Calculated properties

[r2SCAN+rVV10 on r2SCAN geometries] an extra Ru atom in amorphous Zr2Al2O7, mean over cells' lowest sites (remark: not checked against measurements; a learned potential made the glass): (+4/+3) level relative to the valence band maximum = 1.02 eV, (+3/+2) level relative to the valence band maximum = 1.81 eV, (+2/0) level relative to the valence band maximum = 2.46 eV, (0/−1) level relative to the valence band maximum = 3.69 eV
[DD-PBE0 on r2SCAN geometries] Ru atom dissolved interstitially in amorphous Ta₂O₅, energetically preferred site of each cell, arithmetic mean over cells (remark: not checked against measurements; a learned potential made the glass; charge or spin leaves the guest in some cells): (0/−1) level relative to the valence band maximum = 4.77 eV
[HSE06] ordered Hf₀.₅Zr₀.₅O₂ (Cmmm), P replacing O (PO), occupying the 4g lattice site, which has 1 hafnium and 2 zirconium nearest neighbours at 2.10 Å on average (remark: the host's gap may be too narrow; not checked against measurements): (+3/−1) level relative to the valence band maximum = 3.25 eV, (+3/−1) level's depth below the conduction band minimum = 2.07 eV
[r2SCAN+rVV10+SOC] intralayer interstitial Cu in free-standing monolayer MoTe₂ (2H phase) (remark: such values missed their lab check): (+1/0) level relative to the valence band maximum = 0.30 eV, (+1/0) level's depth below the conduction band minimum = 0.74 eV, defect level ε(+1/0) with respect to the vacuum level = -4.65 eV, (0/−1) level relative to the valence band maximum = 0.88 eV, (0/−1) level's depth below the conduction band minimum = 0.16 eV, defect level ε(0/-1) with respect to the vacuum level = -4.06 eV